{"formula": "gaseous CH3CH2CH2N(CH3)CH3", "case": "10 Pa in 100 Pa of N2", "xc": "unimolecular rate theory on r²SCAN-D4//PBE0-D3(BJ)", "remark": "the same calculation in ωB97M-V missed its lab check on main-group rates", "log10 of an upper bound on the total one-step unimolecular decomposition rate in s⁻¹ (100 °C)": -19.2, "log10 of an upper bound on the total one-step unimolecular decomposition rate in s⁻¹ (200 °C)": -10.8, "log10 of an upper bound on the total one-step unimolecular decomposition rate in s⁻¹ (300 °C)": -5.3, "log10 of an upper bound on the total one-step unimolecular decomposition rate in s⁻¹ (400 °C)": -1.4, "temperature at which an upper bound on the total one-step unimolecular decomposition rate reaches 0.01 s⁻¹ [°C]": 380}